Simulation summary

reaction Rh(acac)(cod)* → Rh(cod)* + acac* on Rh(111) precovered with 15.9 Zn per nm², 1.57 nm² cell, acac: acetylacetonate, cod: 1,5-cyclooctadiene by RPBE//rev-vdW-DF2 (remark: the reactant is unbound in this method, so this means little) → reaction barrier measured from the adsorbed reactant 1.10 eV
elementary step CH3CH2OH(ad) → CH3CHOH(ad) + H(ad) on acac-modified Ru(0001) (ligand density 2.5 nm⁻²), 1.59 nm² cell, acac: acetylacetonate by r²SCAN+rVV10//rev-vdW-DF2 (remark: the same calculation in rev-vdW-DF2 missed its lab check on clean surfaces' barriers) → reaction barrier measured from the adsorbed reactant 0.86 eV, activation barrier for the back reaction starting from separately adsorbed products 0.77 eV